DFT results

An O atom (bonded to 1 In and 3 Zn; to 1 In and 4 Zn without the defect; 3.76 Å from the defect) at interstitial H (charge -1; as a hydroxyl; nearest metals Zn at 2.3 Å, Zn at 2.4 Å, In at 2.7 Å, Zn at 2.7 Å and Zn at 2.8 Å) in amorphous In-Zn oxide (In:Zn = 1:3) was studied in LAK on r2SCAN geometries (remark: such values missed their lab check; a learned potential made the glass; it may ionize in a larger cell; metals trap two of the electrons, and in HSE06 such forms are almost never as stable as charge +1; the sign means little, as η is near 1), where its electric quadrupole coupling constant C_Q of the O-17 nucleus equals 2.95 MHz.
Within harmonic transition-state theory on rev-vdW-DF2, O–O bond cleavage (O2* → 2 O*) on Ru(0001) at a Cp precoverage of 1.3 per nm² (1.59 nm² cell) (remark: this method missed its lab check on clean surfaces' barriers; any barrier to entering the layer is left out) is found to have a log10 of the reactive sticking coefficient at 300 °C, neglecting site blocking by the layer of 0.0.
Within HSE06 on r2SCAN+rVV10 geometries, a 3-layer stack of InSe in AbbA CaaC AbbA stacking (sites lettered from the bottom, anions in capitals) (remark: not checked against measurements) is found to have an atom-averaged electrostatic potential of layer 2 minus that of layer 1 (counting from the bottom) of 12.6 mV and an atom-averaged electrostatic potential of layer 3 minus that of layer 2 (counting from the bottom) of -12.6 mV.
A Ti atom (bonded to 4 Cl, and to Rh of the surface) of intact adsorbed TiCl4 on clean Rh(111) surface (coverage 1.01 per nm²) was studied in r2SCAN ΔSCF on r2SCAN+rVV10 geometries (remark: its lab check passed, but had no case like this; its calibration, in a metal, may not carry over; less sure for a transition metal in a compound), where its titanium 2p3/2 electron binding energy below the Fermi level after calibration against a single experimental peak equals 454.91 eV.
CCCC(ads) → 2 C2(ads) on CoSi2(111) with Si termination was studied in harmonic transition-state theory on rev-vdW-DF2 (remark: this method missed its lab check on barriers; the surface itself rearranges), where its log10 of the forward rate constant in s⁻¹ at 200 °C equals 6.4, its log10 of the forward rate constant in s⁻¹ at 300 °C equals 7.7, its log10 of the forward rate constant in s⁻¹ at 400 °C equals 8.6 and its common logarithm of the rate constant of the back reaction in s⁻¹ per site, at 300 °C and unit coverages equals 9.5.
Within r2SCAN+rVV10, the etch step (*N)2SiF2 + HF(g) + NH3(g) → (*N)SiF3 + *NH + NH3(g) (HF breaking the Si-N back bond, with NH3 as the proton's relay; once the site has reacted with 1 HF) on amorphous Si3N4 with 4.3 × 10¹⁴ F/cm² and 4.3 × 10¹⁴ NH/cm² (at the Si that starts bonded to F at 1.58, F at 1.58, N at 1.72 and N at 1.74 Å, whose 1.72 Å bond breaks, 1.16 nm² cell) (remark: not checked against measurements; a lower adsorbed state, with the proton already passed, may exist; one patch of a glass that a learned potential made; one site of one small amorphous model; the surface is metastable, as it has a lower form) is found to have a total adsorption energy of the two co-adsorbed reactants (negative for exothermic adsorption) of -1.34 eV.
Within rev-vdW-DF2, an ordered monolayer of the carboxylic acid C19H38O2 (R-COOH → RCOO* + H*, R = octadecyl, H* on a surface anion) on bare monoclinic HfO2(-111) (4.58 molecules per nm², 2 per cell) (remark: this kind of calculation missed its lab check; such tilts were far too large) is found to have an average angle between the molecular tails and the surface normal of 41.5 deg.
The reaction O-H* + Ru(EtCp)2 → O-Ru(EtCp)* + EtCpH (Ru(EtCp)2 = bis(ethylcyclopentadienyl)ruthenium) at a full inhibitor layer of acetic acid (bound by AcOH + OH* → C2H3O2* + H2O; 3.4 per nm²) on OH-terminated a-WO3 (4.1 OH/nm²) as a model for tungsten native oxide (1.46 nm² cell, gas at 10 Pa) was studied in transition-state theory on optB88-vdW//r2SCAN+rVV10 (remark: not checked against measurements; from a constrained structure, not a true saddle; one patch of a glass that a learned potential made; with estimated vibrations), where its log10 of the net rate per site in s⁻¹ at 150 °C, ignoring competing reactions equals -21.0, its log10 of the net rate per site in s⁻¹ at 250 °C, ignoring competing reactions equals -17.2 and its log10 of the net rate per site in s⁻¹ at 350 °C, ignoring competing reactions equals -14.6.